First-principles data

| compound | symmetry | functional | result |
|---|---|---|---|
| As2 Mn1 Zr1 | P4/nmm, #129 | DFT (r2SCAN) | 4d orbital population per Zr atom (occupied states) 3.1; band center ε_4d − EF of occupied Zr states -3.21 eV; 3d orbital population per Mn atom (occupied states) 5.7; band center ε_3d − EF of occupied Mn states -2.49 eV; 4s orbital population per As atom (occupied states) 1.6; band center ε_4s − EF of occupied As states -11.93 eV |
| Ga1 Ni1 Sc1 | C2/m, #12 | DFT (r2SCAN) | resistivity × MFP, worst axis 18.9 ×10⁻¹⁶ Ω m² |